Simulation summary

## AlN(10-10) with one NH2 adsorbed at each top-layer Al site and one H at each top-layer N site, surface Al atom (bonded to 4 N; 1.7 Å below the surface's top heavy atom; one of 6 alike)
r²SCAN ΔSCF on r²SCAN+rVV10 geometries results
remark: its lab check passed, but had no case like this
core-level Al 2p3/2 binding-energy shift (relative to the substrate's own line): 0.02 eV
initial-state part of the Al 2p3/2 shift (relative to the substrate's own line): -0.29 eV
final-state (screening) part of the Al 2p3/2 shift (relative to the substrate's own line): 0.31 eV

## clean a-Al2O3 slab, Al atom (in C2H6Al; bonded to 2 C, and to 2 O of the surface) of reacted AlMe3 (split into C2H6Al (on Al and O) and CH3 (on Al)), 0.90 nm⁻² coverage
r²SCAN ΔSCF on r²SCAN+rVV10 geometries results
remark: its lab check passed, but had no case like this; one small patch, and a learned potential made the glass; other products may be lower
core-level Al 2p3/2 binding-energy shift (relative to the substrate's own line): 0.03 eV
initial-state part of the Al 2p3/2 shift (relative to the substrate's own line): -0.04 eV
final-state (screening) part of the Al 2p3/2 shift (relative to the substrate's own line): 0.07 eV